Computed values

a-InGaZnO₄ (low density, 4.75 g/cc), O atom (bonded to 2 In and 1 Zn at 1.90 to 2.03 Å), defect-free quenched configuration #2 by r2SCAN meta-GGA (remark: such values missed their lab check; a learned potential made the glass) → nuclear quadrupole coupling constant C_Q of ¹⁷O 5.43 MHz, η (EFG) 0.51